First-principles data

We ran PBEsol ΔSCF on HSE06 geometries on a Si atom (bonded to 1 H at 1.46 Å, 2 O at 1.62 to 1.65 Å and 1 N at 1.72 Å; bonded to the added H; 1.8 Å into the amorphous SiO2 from the interface at the Si face (0001) of 4H-SiC) at an O vacancy with added 2 H (charge 0; 1.3 Å into the amorphous SiO2 from the interface at the Si face (0001) of 4H-SiC) in a stack of nitrided SiO2 on the (0001) and (000-1) faces of 4H-SiC (remark: atoms' shifts narrowly missed their lab check; one small model of the interface; the frozen core made Si's shifts 12% too large in test molecules; includes this model's interface dipole) and found that its Si 2p binding energy minus its average over interior sites of the 4H-SiC without the defect is 1.16 eV, its silicon 2p chemical shift excluding final-state screening, referred to the average photoemission line inside the defect-free SiC (4H polytype) is 0.18 eV and its final-state (FS) part of the silicon 2p photoemission line shift from the interior average of the 4H-SiC in the absence of the defect is 0.98 eV.

When a Si atom (bonded to 4 O at 1.60 to 1.62 Å; bonded to the added O; 0.3 Å into the Si from the interface) at interstitial O (charge 0; 0.1 Å into the Si from the interface) in a stack of SiO2/Si(001) stack compressed biaxially by 1.5% is calculated with HSE06 ΔSCF (remark: atoms' shifts narrowly missed their lab check; one small model of the interface; the frozen core made Si's shifts 12% too large in test molecules), the XPS binding-energy shift of Si 2p from the same atom's defect-free value is 0.94 eV.